With GAM, we obtain for Pb6Sn2Se7Te [Pm] a calculated largest Eg near the Fermi energy of 0.444 eV and a calculated E_LUMO − E_HOMO of 0.444 eV.

With HSE06, we obtain for HgK2Te2 [Ibam, #72] a calculated largest Eg near the Fermi energy of 1.922 eV and a calculated E_LUMO − E_HOMO of 1.922 eV.